Calculated properties

Compound, Symmetry, System, Theory, Remark, Result
the gas-phase protolysis Sn(CH3)3(NH2) + NH3 → Sn(CH3)2(NH2)2 + CH4, -, -, ωB97M-V//ωB97X-D3(BJ), this method missed its lab check on activation energies, "Δ‡H at 298 K (singlet PES, referenced to separated reactants) 159.6 kJ mol⁻¹"
beta-gallia, C2/m, "lithium–calcium complex (LiGa–CaGa), charge 0, spin 1/2, on the Ga site with 4 O at a mean 1.84 Å and the Ga site with 6 O at a mean 2.00 Å, about C1 symmetry, nucleus: Li with 4 O at 1.77 to 2.29 Å, part of the defect, 2.47 Å from the atom with the most spin", HSE06, -, isotropic hyperfine constant a(⁷Li) -1.36 MHz; dipolar HFCC A_dip of ⁷Li (A∥ = A_iso + 2A_dip) 2.24 MHz; nuclear quadrupole coupling constant of lithium-7 0.39 MHz; quadrupolar asymmetry parameter η_Q 0.50; site spin magnetisation (Voronoi-cell integration) -0.001 electrons
In at the coincidence interface of Ir(111) with Ti-terminated TiN(111), -, "one solute atom per 1.02 nm², matched at 16:13 surface cells, rotated by 13.9°, TiN strained by 0.8% and 0.8%", RPBE, "the same calculation in r2SCAN missed its lab check; an idealized interface, with no sites tried inside the TiN; the conductor would break within itself first", "Rice-Wang embrittlement energy per solute atom, signed negative for embrittlers and positive for cohesion enhancers, solute ending up on the TiN fracture surface -0.90 eV"
In-Zn-O in the amorphous phase (In:Zn at. ratio 1:1), -, "O atom (neighbours Zn at 1.86 Å (which has 3 O), In at 2.06 Å (5 O), In at 2.22 Å (6 O); 3.01 Å from the defect) at an O vacancy with one H 2.7 Å away (charge 0; as H on metal; the missing O was bonded to 2 In and 1 Zn; the metals nearest to the vacant site are In at 1.7 Å, Zn at 2.1 Å, In at 2.2 Å, In at 3.1 Å and Zn at 3.7 Å)", LAK on r2SCAN geometries, not checked against measurements; a learned potential made the glass; this form is never the stable one in HSE06, contact hyperfine parameter for O-17 -14.4 MHz; principal value of A(¹⁷O) with the smallest magnitude -8.5 MHz; ¹⁷O hyperfine coupling A_yy (intermediate-magnitude principal value) -8.7 MHz; principal ¹⁷O hyperfine coupling constant of largest magnitude -26.0 MHz